First-principles data

## ordered AlP0.5Sb0.5(11-20) surface (R3m), 4.1 Å thick film
r²SCAN+D3(BJ)-ATM+SOC results
conduction band minimum below the vacuum level: 3.67 eV

## Rb4OBr2 (I4/mmm), (100) surface, 8.1 Å film
WC results
conduction band minimum below the vacuum level: 1.74 eV

## ordered Sn0.4Ge0.2Si0.4(110) surface (C2/m), d_slab = 8.2 Å, hydrogen termination
LDA results
conduction band minimum below the vacuum level: 3.31 eV

## AlGa2P2Sb(100) surface (Imm2), 8.0 Å thick film
PBEsol results
conduction band minimum below the vacuum level: 4.19 eV